Simulation summary

lone Ti adatom on F/Si(111) with every first-layer Si atom bearing one F by rev-vdW-DF2 (remark: the same calculation in r2SCAN+rVV10 missed its lab check on barriers; the adatom is metastable, as it's lower once it enters or rearranges the surface; it may sink or react before it hops; an idealized termination) -> Ea for hopping along the fast-diffusion direction 0.359 eV
interstitial H in amorphous In-W oxide (In:W = 5:1), 165-atom sample no. 2 by HISS + transition-state theory with r2SCAN prefactors (remark: a learned potential made the glass; the activation energy is too high, to judge by measurements on In-Ga-Zn oxides) -> activation energy for defect diffusion (charge +1, 100–400 °C) 1.64 eV, log10 of the Arrhenius prefactor of the diffusivity in cm²/s for charge +1 between 100 and 400 °C -1.2
a-InGaZnO (In:Ga:Zn = 5:1:6), Zn atom (bonded to 4 O; 3.03 Å from the defect) at an O vacancy holding one H (charge -1; as H on metal; the missing O was bonded to 1 In, 1 Ga and 2 Zn; nearest metals Ga at 1.5 Å, Zn at 1.9 Å, In at 2.0 Å, Zn at 2.7 Å and Zn at 2.8 Å) by DFT-r2SCAN (remark: such values missed their lab check; a learned potential made the glass; it may ionize in a larger cell; metals trap two of the electrons, and in HSE06 such forms are almost never as stable as charge +1) -> C_Q(⁶⁷Zn) -20.0 MHz, EFG asymmetry parameter η 0.60
ZrSiO4 (space group I4_1/amd), yttrium-for-zirconium substitution (Y_{Zr}), charge +1, spin 1, about C1 symmetry, nucleus: Zr with 8 O at 2.06 to 2.31 Å, 7.08 Å from the atom with the most spin by DD-PBE0 on HSE06 geometries (remark: the isotropic part lacks core polarization) -> ⁹¹Zr dipolar hyperfine term T (A∥ = a_iso + 2T) 0.27 MHz
bare InAs(110), reaction H2 → H* + H* (dissociative adsorption), 1.57 nm² cell by transition-state theory on RPBE//r2SCAN+rVV10 (remark: r2SCAN+rVV10 missed its lab check on barriers) -> log10 r (r in s⁻¹ per free site), from the gas phase at 1 Torr and 100 °C -17.0, log10 r (r in s⁻¹ per free site), from the gas phase at 1 Torr and 200 °C -12.5, log10 r (r in s⁻¹ per free site), from the gas phase at 1 Torr and 300 °C -9.6, log10 r (r in s⁻¹ per free site), from the gas phase at 1 Torr and 400 °C -7.6
cleavage of the Si–O bond by aqueous F⁻ in the Si(OH)2F-OSi(OH)3 cluster model of SiO2, no further explicit waters, etchant at 1 mol/L, associative path by r2SCAN-D4/SMD//B3LYP-D4 (remark: this method missed its lab check; the change with temperature is unreliable; with so few waters the barrier may be far off) -> log10 of the reaction rate per bond in 1/s from the Eyring equation at 80 °C with 1 M etchant 3.3
substitutional S on Co sites at the Σ11 (113)[1-10] symmetric tilt grain boundary of fluorite-type CoSi2, one solute atom per 0.94 nm² by DFT-PBEsol (remark: not checked against measurements; the solute relaxes over 1 Å off that site) -> E_seg,min (from a substitutional site in bulk CoSi2, negative if bound) -0.64 eV
decomposition of RuCl4* to RuCl3* + Cl* on Ru/Si-terminated RuSi(110) in the CsCl structure type, preloaded with 6.2 Cl/nm², 0.97 nm² cell by r2SCAN+rVV10//rev-vdW-DF2 (remark: the same calculation in rev-vdW-DF2 missed its lab check on clean surfaces' barriers; the saddle has no imaginary mode on a rigid slab; the surface itself rearranges; the layer rearranges into a higher form than its reference, and a lower one may exist; the search may have missed a lower arrangement of the layer; may be bound too weakly, as this method favours another spin) -> change in transition-state energy from the clean surface, with both energies relative to the gas 2.22 eV
Mo(110) with no preadsorbed species, band of the B-Cl stretch of Cl bonded to B and Mo (mixed with the symmetric Mo-B stretch of B bonded to two Cl and three Mo; one mode per cell) at the reacting site after the step BCl3 → BCl2* + Cl*, 1.1 nm² cell by rev-vdW-DF2 (remark: such values missed their lab check in r2SCAN+rVV10; the product may have lower forms) -> band position (harmonic approximation) 637 1/cm
bare GaN(10-10), ordered monolayer of the carboxylic acid C12H24O3 (R-COOH → RCOO* + H*, R = 11-hydroxyundecyl, H* on a surface anion) by BEEF-vdW on rev-vdW-DF2 geometries (remark: not checked against measurements; a small difference, which magnifies errors) -> differential reaction energy per molecule from 2.43 to 3.04 molecules/nm² (negative = favorable) -4.6 eV, differential reaction energy per molecule from 3.04 to 4.06 molecules/nm² (negative = favorable) -2.3 eV
gas-phase dissociation Cr(CO)4(CNMe)⁻ → Cr(CO)3(CNMe)⁻ + CO, CNMe: methyl isocyanide by ωB97M-V//ωB97X-D3(BJ) (remark: not checked against measurements) -> D(0 K) 1.78 eV
W–O scission by 2 HF(aq) in the WO2(OH)-OWO2OH cluster representing WO3, 3 further explicit waters, etchant at 1 mol/L, its parts already together, a path on which the metal first binds the new group by LC-ωPBE-D3(BJ)/SMD//B3LYP-D4 (remark: this method missed its lab check; the change with temperature is unreliable; the metal has fewer neighbors than in many solids, so may react far more easily than its film; the metal may hold too few waters; ωB97M-V's barriers on metals are below measured ones; forms with a further bridge, which can be much lower, were left out) -> log10 k (Eyring, per bond, k in s⁻¹, 80 °C, 1 M preassociated etchant) 5.0
H interstitial defect in the vicinity of the nitrided SiO2/4H-SiC{0001} polar-face interface, 0.3 Å into the amorphous SiO2 from interface 2, the C face, (000-1), of 4H-SiC against nitrided SiO2, bonded to 1 N at charge +1, bonded to 1 C at charge -1 by DFT-HSE06 (remark: one site in one model; its rebonding leaves an atom further out short of a bond) -> net magnetic moment (spin only) in charge state -1 0.00 Bohr magnetons, shortest bond distance from the H atom, to a neighbouring C, charge state -1 1.092 Å, q_IAO(H), charge state -1 0.20 e
extra Ga atom at an interstitial site near the amorphous HfO2/amorphous In3GaZn2O8 interface, 2.6 Å into the amorphous In3GaZn2O8 from interface 2, bonded to 4 O at charge +3, Fermi level at the VBM of amorphous In3GaZn2O8, against α-Ga by DFT-r2SCAN (remark: one site in one model; includes a wider rearrangement of the stack; not checked against measurements) -> defect formation energy in charge state +3 -5.15 eV
HfO2 (space group Pca2_1), lanthanum-for-hafnium substitution (La_{Hf}), charge 0, spin 1/2, about C1 symmetry, nucleus: La with 8 O at 2.29 to 2.97 Å, part of the defect, 2.32 Å from the atom with the most spin by PBEsol on HSE06 geometries (remark: a lower, rearranged state exists; the electron may be partly the host's own) -> site spin magnetisation (Voronoi-cell integration) 0.035 electrons
borosilicate glass (BSG) with 4 B atoms per 15 Si atoms (Si30B8O72 cell), reaction B-O + H2 → B-H + H-O of one molecule with one B-O bond, at one 1.36 Å bond picked as typical, with the attacked B bonded to 3 O, and the leaving O to 1 B and 1 Si at an angle of 149° to the bond by transition-state theory on r2SCAN+rVV10 (remark: not checked against measurements; the glass is a bond-switching model; may be several orders of magnitude too high; no tunnelling or back reaction) -> log10 of the rate constant in s⁻¹ from the pre-reaction complex at 25 °C -26.4, log₁₀ of the pseudo-first-order rate constant per bond in s⁻¹, in equilibrium with gas at 1 bar and 25 °C -29.0
galena (PbS), tellurium-for-sulfur substitution (Te_{S}) by DFT-HSE06 (remark: this method missed its lab check) -> only stable charge state 0.00 e
Si vacancy with added 3 H near the interface of HfSiO4 on Si(001), 3.1 Å into the Si from interface 1, the upper (001) face of Si against HfSiO4 by DFT-r2SCAN (remark: one site in one model; includes a wider rearrangement of the stack; the defect moves or rebonds away from this site; not checked against measurements) -> binding energy of 3 H relative to free atoms (positive = bound), in charge state 0 before and after 7.73 eV, binding energy of 3 H relative to free atoms (positive = bound), in charge state -1 before and after 8.03 eV, energy released on binding 3 free H atoms, EF = E_VBM of Si 7.81 eV, energy released on binding 3 free H atoms, EF at mid-gap of Si 7.73 eV, binding energy vs. 3 free H atoms (bound if > 0), Fermi energy at the conduction-band minimum of Si 7.76 eV
reaction Rh(cod)(Cp)* + O* → Rh(Cp)* + cyclo[CH(O)CH2CH2CHCHCH2CH2CH]* on Rh(100), cod: 1,5-cyclooctadiene by RPBE//rev-vdW-DF2 (remark: this method puts whole depositions too far uphill) -> reaction energy at infinite separation of the adsorbed species -0.55 eV
Ta (space group Im-3m), S migration by the interstitial mechanism by RPBE on rescaled r2SCAN geometries (remark: not checked against measurements) -> 3D migration energy barrier Em without zero-point correction 1.13 eV, migration energy Em for three-dimensional diffusion including r2SCAN ZPE 1.10 eV
solid Hf(C11H23N2)(C5Me5)(Me)2 (C11H23N2 has SMILES CCN=C([N-]C(C)(C)C)C(C)(C)C), molecular crystal, space group P21/c, 4 formula units per primitive cell, hypothetical packing copied from the Zr analogue, an ordered model of a disordered crystal by r2SCAN+rVV10//rev-vdW-DF2 (remark: the same calculation in rev-vdW-DF2 missed its lab check on differences between like compounds) -> static energy of sublimation ΔE_sub, phonons and molecular vibrations excluded 139.9 kJ/mol, heat of sublimation at 298 K (approximated as static energy − 2RT) 134.9 kJ/mol
wurtzite AlN (space group P63mc), Li on Al's site next to interstitial H, charge 0, spin 1/2, about Cs symmetry, nucleus: H with 1 N at 1.01 Å and 1 Li at 1.83 Å, part of the defect, 2.77 Å from the atom with the most spin by DFT-HSE06 -> ¹H isotropic hyperfine coupling constant 0.96 MHz, ¹H dipolar hyperfine coupling T (A∥ = a_iso + 2T) 3.57 MHz, site spin magnetisation (Voronoi-cell integration) 0.004 electrons
diamond-cubic Ge (space group Fd-3m), Al on Ge's site next to N on Ge's site, at the measured lattice, charge -2, Cs symmetry, local vibrational mode: the 2nd highest of 5 by RPBE (remark: the cell may be too small) -> harmonic wavenumber for a supercell of 64 lattice sites with single-k-point sampling 503 1/cm
anatase TiO2, scandium-for-titanium substitution (Sc_{Ti}), charge 0, spin 1/2, about C2v symmetry, nucleus: Ti with 6 O at 1.83 to 2.09 Å, 2.09 Å from the atom with the most spin, mean of 2 alike by r2SCAN on HSE06 geometries (remark: a lower, rearranged state exists) -> ⁴⁷Ti quadrupolar coupling constant 21.7 MHz, site spin magnetisation (Voronoi-cell integration) -0.023 electrons
amorphous In-Zn oxide (In:Zn = 1:2), O atom (bonded to 1 In and 3 Zn; 2.68 Å from the defect) at an O vacancy holding two H (charge +2; as one H on metal and a hydroxyl; the missing O was bonded to 1 In and 3 Zn; nearest metals Zn at 1.9 Å, Zn at 2.0 Å, In at 2.2 Å, Zn at 2.2 Å and Zn at 2.8 Å) by HSE06 on r2SCAN geometries (remark: such values missed their lab check; a learned potential made the glass) -> C_Q(¹⁷O) -2.48 MHz
(101) surface of α-cristobalite SiO2 with 4.9 Q³ silanols per nm², reaction O-H* + ZnMe2 → O-ZnMe* + CH4 (first ligand exchange), 1.63 nm² cell by r2SCAN+rVV10 (remark: this method missed its lab check on barriers) -> E(TS) − E(adsorbed reactants) 0.57 eV, transition-state energy relative to the separated reactants -0.01 eV, reverse barrier height measured from the adsorbed product state 1.51 eV, overall Ea (max. rise from any state to a later state, incl. desorption) 0.57 eV
a-InGaZnO (In:Ga:Zn = 4:1:1), Ga atom (bonded to 4 O; 3.40 Å from the defect) at an O vacancy holding one H (charge -1; as H on metal; the missing O was bonded to 2 In, 1 Ga and 1 Zn; nearest metals In at 1.7 Å, Ga at 1.8 Å, Zn at 2.3 Å, In at 2.5 Å and Zn at 3.8 Å) by LAK on r2SCAN geometries (remark: such values missed their lab check; a learned potential made the glass; metals trap two of the electrons, and in HSE06 such forms are almost never as stable as charge +1) -> C_Q (e²qQ/h) of ⁷¹Ga 19.1 MHz
gas-phase oxidative addition Rh(C2H4)2(acac) + SiH2Cl2 → Rh(SiH2Cl)(C2H4)2(acac)Cl, acac: acetylacetonate by ωB97X-D3(BJ) -> ΔrS(298 K, 1 bar) -159.6 J/(mol K), zero-point vibrational energy contribution to the heat of reaction 3.1 kJ/mol
zinc-blende InP (space group F-43m), N on P's site next to a vacancy of In, charge -2, spin 1/2, about Cs symmetry, nucleus: P with 4 In at 2.56 to 2.58 Å, 4.04 Å from the atom with the most spin by DD-PBE0 on HSE06 geometries (remark: the isotropic part lacks core polarization) -> ³¹P isotropic hyperfine interaction a_iso 28.3 MHz, ³¹P dipolar HFC A_dip (A∥ = A_iso + 2A_dip) 15.9 MHz
TaC (space group Fm-3m), bound P–vacancy pair, with the vacancy on the Ta site,, P next to 3 C, including the vacancy's formation, P taken from PH3 with release of H2, removed Ta referred to the pure element by r2SCAN+rVV10 on rescaled r2SCAN geometries (remark: not checked against measurements) -> solution energy E_sol excluding zero-point energy 4.51 eV, impurity solution energy after r2SCAN zero-point correction 4.33 eV
O vacancy with 2 N in place of 2 O beside it near the interface of orthorhombic HfO2(100) on amorphous SiO2, 0.3 Å into the orthorhombic HfO2 from interface 1 by DFT-r2SCAN (remark: one site in one model; a metastable level in HSE06; includes a wider rearrangement of the stack; the same calculation in HSE06 missed its lab check) -> (+3/+2) charge transition level above the VBM of orthorhombic HfO2 1.12 eV
amorphous GaZnO_x (Ga/Zn = 1/2), O atom (bonded to 1 Ga and 2 Zn; to 1 Ga and 3 Zn without the defect; 2.87 Å from the defect) at an O vacancy holding two H (charge 0; as two H on metals; the missing O was bonded to 1 Ga and 3 Zn; nearest metals Zn at 2.0 Å, Ga at 2.2 Å, Zn at 2.3 Å, Zn at 2.3 Å and Ga at 3.3 Å) by HSE06 on r2SCAN geometries (remark: such values missed their lab check; a learned potential made the glass) -> C_Q(¹⁷O) 4.89 MHz